Task: estimate the r²SCAN result for GaInPSb in Pmm2, #25 (remark: doubtful: the gap is so narrow that the bands may be crossed or inverted).
Answer: calculated E$_g$^dir 0.050 eV

Q: What does r²SCAN give for TaLa$_2$SbO$_8$ in Cm, #8 (biaxial ε$_∥$ = +2%, (010) plane)?
A: The calculated E$_g$^dir is 4.019 eV.

Task: estimate the HSE result for Sr$_3$MgNb$_2$O$_9$ (strontium magnesium niobate) in P$\bar{3}$m1, #164.
Answer: calculated E$_g$^dir 4.435 eV

Task: estimate the r2SCAN+D3(BJ) result for wurtzite aluminum nitride in P6$_3$mc, #186.
Answer: calculated E$_g$^dir 5.020 eV
When AlN (P63mc) is measured, the band gap is 6.0 eV (direct).

Task: estimate the r²SCAN result for InScAl2N4 in P3m1 (at 9 GPa).
Answer: calculated E$_g$^dir 2.199 eV

Q: What does GW (G₀W₀@PBE) give for rock-salt cesium bromide in Fm$\bar{3}$m, #225 (P = 2 GPa)?
A: The calculated E$_g$^dir is 7.127 eV.
In experiments on CsBr (Pm-3m) at ambient pressure, the band gap is 7.3 eV.

Q: What does RPBE+D3 give for Ga3AlP3As in Amm2 (-2.4% uniaxial strain along [100])?
A: The calculated E$_g$^dir is 1.305 eV.

Task: estimate the HSE result for NaInI2O6 in Pc (remark: doubtful: the cell's symmetry or starting geometry may have kept it from a lower structure).
Answer: calculated E$_g$^dir 2.045 eV